First-principles data

formula, system, functional, remark, result
wurtzite CdS (P6₃mc) containing 1.2×10²¹ cm⁻³ of Br on the S site (6.25% substitution), "periodic array of neutral dopants, at the undoped r2SCAN+rVV10 lattice, no spin-orbit coupling", LAK on r2SCAN geometries, the same calculation in HSE06 missed its lab check, "theoretical Δ(EC − EV) of the pristine host with the same density n of jellium-compensated electrons -0.003 eV; optical gap widening in a charged cell of the undoped host with as many extra electrons and a uniform positive background 1.518 eV; electron effective mass from the plasma frequency (undoped host in jellium, same n) 0.509 m_e; unscreened ωp of the jellium-compensated pristine host at equal electron concentration 1.84 eV"
Sb_Ti-doped cubic SrTiO3 (Pm-3m) at 6.25% Ti-site occupancy (1.0×10^21 cm^-3), "periodic array of neutral dopants, at the undoped r2SCAN lattice, no spin-orbit coupling", TASK on r2SCAN geometries, the same calculation in HSE06 missed its lab check; forms that distort the whole host were lower, "theoretical Δ(EC − EV) of the pristine host with the same density n of jellium-compensated electrons 0.101 eV; electron effective mass from the plasma frequency (undoped host in jellium, same n) 0.763 m_e; unscreened ωp of the jellium-compensated pristine host at equal electron concentration 1.38 eV"
4H-SiC (P63mc) doped with beryllium to 1.3×10²¹ cm⁻³ (2.78% of the silicon sites), "periodic array of neutral dopants, site beside 4 C (hexagonal), at the undoped r2SCAN lattice, site symmetry 3m, no spin-orbit coupling", TASK on r2SCAN geometries, "the same calculation in HSE06 missed its lab check; another form is close in energy, and other methods may prefer it", "theoretical ΔEg (undoped host, same hole density, jellium background) 0.070 eV; optical effective mass of the undoped host with the same number of holes in a jellium background 1.08 m_e; unscreened plasma energy of the undoped host at the same hole concentration with a jellium background 1.85 eV"
Zn2SnO4 (P4122) with In on 6.25% of the Zn sites (1.5×10²¹ cm⁻³), "periodic array of neutral dopants, site beside 6 O, at the undoped r2SCAN lattice, site symmetry 2, no spin-orbit coupling", TASK on r2SCAN geometries, "the same calculation in HSE06 missed its lab check; another form is close in energy, and other methods may prefer it", "theoretical Δ(EC − EV) of the pristine host with the same density n of jellium-compensated electrons -0.055 eV; optical gap widening in a charged cell of the undoped host with as many extra electrons and a uniform positive background 1.244 eV; electron effective mass from the plasma frequency (undoped host in jellium, same n) 0.481 m_e; unscreened ωp of the jellium-compensated pristine host at equal electron concentration 2.10 eV"
InGaZnO4 (R3m) with Ta on 4% of the In sites (4.9×10²⁰ cm⁻³), "crystal with Ga and Zn in separate layers, periodic array of neutral dopants, at the undoped r2SCAN lattice, no spin-orbit coupling", TASK on r2SCAN geometries, the same calculation in HSE06 missed its lab check, "theoretical Δ(EC − EV) of the pristine host with the same density n of jellium-compensated electrons -0.027 eV; optical gap widening in a charged cell of the undoped host with as many extra electrons and a uniform positive background 1.041 eV; electron effective mass from the plasma frequency (undoped host in jellium, same n) 0.417 m_e; unscreened ωp of the jellium-compensated pristine host at equal electron concentration 1.80 eV"
GaP (F-43m) with Se on 3.12% of the P sites (7.7×10²⁰ cm⁻³), "periodic array of neutral dopants, at the undoped r2SCAN lattice, no spin-orbit coupling", r2SCAN meta-GGA, the same calculation in HSE06 missed its lab check, theoretical Δ(EC − EV) of the pristine host with the same density n of jellium-compensated electrons -0.009 eV
"2H-MoTe2:Nb (P63/mmc, [Nb] = 2.6×10²⁰ cm⁻³, 2% of Mo sites)", "bulk layered crystal, periodic array of neutral dopants, at the undoped r2SCAN+rVV10 lattice, no spin-orbit coupling", LAK on r2SCAN+rVV10 geometries, the same calculation in HSE06 missed its lab check, "theoretical ΔEg (undoped host, same hole density, jellium background) 0.000 eV"
In2O3 (Ia-3) with Hf on 1.56% of the In sites (4.8×10²⁰ cm⁻³), "periodic array of neutral dopants, site beside 6 O, at the undoped r2SCAN lattice, site symmetry 2, no spin-orbit coupling", r2SCAN meta-GGA, "the same calculation in HSE06 missed its lab check; another form is close in energy, and other methods may prefer it", "theoretical Δ(EC − EV) of the pristine host with the same density n of jellium-compensated electrons -0.009 eV; optical gap widening in a charged cell of the undoped host with as many extra electrons and a uniform positive background 0.846 eV; electron effective mass from the plasma frequency (undoped host in jellium, same n) 0.329 m_e; unscreened ωp of the jellium-compensated pristine host at equal electron concentration 1.41 eV"
Ge (Fd-3m) with Be on 1.56% of the Ge sites (6.8×10²⁰ cm⁻³), "periodic array of neutral dopants, at the undoped r2SCAN lattice, no spin-orbit coupling, conduction band edge taken at L", LAK on r2SCAN geometries, the same calculation in HSE06 missed its lab check, "theoretical ΔEg (undoped host, same hole density, jellium background) 0.007 eV; optical gap widening in a charged cell of the undoped host with as many holes and a uniform negative background 0.859 eV; optical effective mass of the undoped host with the same number of holes in a jellium background 0.329 m_e; unscreened plasma energy of the undoped host at the same hole concentration with a jellium background 2.39 eV"
"cubic ZnS:Al (F-43m) with Al_Zn on 3.12% of Zn sites, 8.0×10²⁰ cm⁻³", "periodic array of neutral dopants, at the undoped r2SCAN lattice, no spin-orbit coupling", HSE06 on r2SCAN geometries, this method missed its lab check, theoretical Δ(EC − EV) of the pristine host with the same density n of jellium-compensated electrons -0.094 eV
BAs (F-43m) with Se on 1.56% of the As sites (5.7×10²⁰ cm⁻³), "periodic array of neutral dopants, at the undoped r2SCAN lattice, no spin-orbit coupling", TASK on r2SCAN geometries, the same calculation in HSE06 missed its lab check, "theoretical Δ(EC − EV) of the pristine host with the same density n of jellium-compensated electrons -0.010 eV; electron effective mass from the plasma frequency (undoped host in jellium, same n) 0.312 m_e; unscreened ωp of the jellium-compensated pristine host at equal electron concentration 1.59 eV"
bulk GaP (F-43m) in which 3.12% of the gallium sites are occupied by magnesium (impurity density 7.7×10²⁰ cm⁻³), "periodic array of neutral dopants, at the undoped r2SCAN lattice, no spin-orbit coupling", r2SCAN meta-GGA, the same calculation in HSE06 missed its lab check, "theoretical ΔEg (undoped host, same hole density, jellium background) 0.024 eV; optical effective mass of the undoped host with the same number of holes in a jellium background 0.458 m_e; unscreened plasma energy of the undoped host at the same hole concentration with a jellium background 1.52 eV"